{"formula": "Mg2Cd2Se3Te", "sg": "Cm", "case": "neutral Cd vacancy (next to 2 Se and 2 Te), 32-atom cell, from the pure elements", "xc": "r2SCAN+SOC", "remark": "doubtful: it includes the strain energy of another functional's geometry", "formation enthalpy [eV]": 3.0}
{"formula": "MoSe7TeW3", "sg": "Pm", "case": "neutral Te antisite on the Se site (site 4 of 7), 24-atom host supercell, chemical potentials taken from the elemental phases", "xc": "r2SCAN+D3(BJ)", "formation enthalpy [eV]": 0.9}
{"formula": "Cd8SSeTe6", "sg": "Cm", "case": "neutral Cd antisite on the Te site (site 6 of 6), 32-atom host supercell, chemical potentials taken from the elemental phases", "xc": "r²SCAN", "formation enthalpy [eV]": 3.1}
{"formula": "BiCsF6Hg", "sg": "P312", "case": "neutral F self-interstitial, 27-atom host supercell, chemical potentials taken from the elemental phases", "xc": "HSE", "formation enthalpy [eV]": -0.5}
{"formula": "BaCuGa4Pt2", "sg": "R-3m", "case": "neutral O in an interstitial position, 32-atom host supercell, chemical potentials taken from the elemental phases", "xc": "vdW-DF2", "remark": "doubtful: it includes the strain energy of another functional's geometry", "formation enthalpy [eV]": -3.5}
{"formula": "AgCa2Ga6Sn", "sg": "P-4m2", "case": "neutral Ca vacancy, 30-atom host supercell, chemical potentials taken from the elemental phases", "xc": "PET-MAD-S 1.6 (machine-learned potential)", "formation enthalpy [eV]": 2.3}
{"formula": "Cd7S8Zn", "sg": "Imm2", "case": "neutral Li in an interstitial position, 32-atom host supercell, chemical potentials taken from the elemental phases", "xc": "DFT-LDA", "remark": "doubtful: it includes the strain energy of another functional's geometry", "formation enthalpy [eV]": -1.2}
{"formula": "Al5CoCr", "sg": "P4/mmm", "case": "neutral Cr vacancy, 28-atom host supercell, chemical potentials taken from the elemental phases", "xc": "PET-OMat-S (machine-learned potential)", "formation enthalpy [eV]": 0.2}
{"formula": "AlIn2PSb2", "sg": "P3m1", "case": "neutral In vacancy (site 2 of 4), 48-atom host supercell, chemical potentials taken from the elemental phases", "xc": "vdW-DF3-opt1", "remark": "doubtful: it includes the strain energy of another functional's geometry", "formation enthalpy [eV]": 2.2}
{"formula": "GaTi3", "sg": "Pm-3n", "case": "neutral H in an interstitial position, 32-atom cell, Ga-rich growth conditions", "xc": "vdW-DF3-opt2", "remark": "doubtful: it includes the strain energy of another functional's geometry", "formation enthalpy [eV]": -0.5}
{"formula": "Mg2Pb5S5Se2", "sg": "Cm", "case": "neutral Se-on-Pb antisite (site 5 of 5), 42-atom cell, from the pure elements", "xc": "r2SCAN+rVV10", "remark": "doubtful: it includes the strain energy of another functional's geometry", "formation enthalpy [eV]": 2.6}
{"formula": "ScAgPtO4", "sg": "Imma", "case": "neutral O vacancy (next to 1 Ag, 2 Pt and 1 Sc), 28-atom cell, from the pure elements", "xc": "r²SCAN", "formation enthalpy [eV]": 2.4}
{"formula": "S3Sn2Te", "sg": "P1", "case": "neutral O in an interstitial position, 24-atom host supercell, chemical potentials taken from the elemental phases", "xc": "HSE06+D3(BJ)", "remark": "doubtful: it includes the strain energy of another functional's geometry", "formation enthalpy [eV]": -1.0}
{"formula": "In3Al3P5Sb", "sg": "Cm", "case": "neutral Li interstitial, 36-atom cell, from the pure elements", "xc": "r²SCAN", "remark": "doubtful", "formation enthalpy [eV]": 0.4}
{"formula": "Nb3Ta4V", "sg": "P4/mmm", "case": "neutral Nb antisite on the vanadium site, 32-atom host supercell, chemical potentials taken from the elemental phases", "xc": "optB88-vdW", "remark": "doubtful: it includes the strain energy of another functional's geometry", "formation enthalpy [eV]": 0.1}
{"formula": "Al2InN3", "sg": "R3", "case": "neutral Al vacancy (site 2 of 2), 24-atom host supercell, chemical potentials taken from the elemental phases", "xc": "HSE", "remark": "doubtful: it includes the strain energy of another functional's geometry", "formation enthalpy [eV]": 9.8}
{"formula": "IrO6PoRb", "sg": "P312", "case": "neutral Cu in an interstitial position, 27-atom host supercell, chemical potentials taken from the elemental phases", "xc": "r²SCAN", "remark": "doubtful", "formation enthalpy [eV]": 1.5}
{"formula": "GeO4Si", "sg": "P-421m", "case": "neutral Si vacancy, 24-atom host supercell, chemical potentials taken from the elemental phases", "xc": "r²SCAN", "formation enthalpy [eV]": 15.2}
{"formula": "La5Pb3Sb", "sg": "P63/mcm", "case": "neutral Pb vacancy, 36-atom host supercell, chemical potentials taken from the elemental phases", "xc": "DFT-LDA", "remark": "doubtful: it includes the strain energy of another functional's geometry", "formation enthalpy [eV]": 2.6}
{"formula": "Ba2Ga3Mg6", "sg": "P31m", "case": "neutral Mg antisite on the Ba site, 33-atom host supercell, chemical potentials taken from the elemental phases", "xc": "GGA-PBEsol", "remark": "doubtful: the cell's symmetry or starting geometry may have kept it from a lower structure", "formation enthalpy [eV]": 1.7}
{"formula": "Hg2S3Se2Zn3", "sg": "R3m", "case": "neutral Zn self-interstitial, 40-atom host supercell, chemical potentials taken from the elemental phases", "xc": "r2SCAN+D3(BJ)", "formation enthalpy [eV]": 2.3}
{"formula": "AuBr7Cs2", "sg": "I4/mmm", "case": "neutral Br self-interstitial, 30-atom host supercell, chemical potentials taken from the elemental phases", "xc": "PET-OMat-S (machine-learned potential)", "remark": "doubtful: the cell, or its vacuum, may be too small for this result", "formation enthalpy [eV]": 0.4}
{"formula": "MnRuV6", "sg": "Amm2", "case": "neutral vanadium antisite on the Mn site, 32-atom host supercell, chemical potentials taken from the elemental phases", "xc": "GGA-PBEsol", "formation enthalpy [eV]": 0.5}
{"formula": "AlGa3In4P8", "sg": "Cm", "case": "neutral P vacancy (next to 1 Al and 3 In), 32-atom host supercell, chemical potentials taken from the elemental phases", "xc": "r2SCAN+rVV10", "remark": "doubtful", "formation enthalpy [eV]": 2.9}